Computed values

crystal & space group & case & theory & result & experiment \\
\hline
molybdenum cobalt phosphide (MoCoP) & P6̄2m, #189 & - & SOGGA & density of states within about 0.2 eV of the Fermi energy 0.717 states/eV per atom & - \\
L12 FePd₃ & Pm3̄m, #221 & at 5 gigapascals & DFT-HSE06 & total magnetic moment per atom 1.16 μB per atom & FePd3 (Cu3Au type, Pm-3m) at ambient pressure: saturation moment per atom 1.09 μB (0 K, ordered state) \\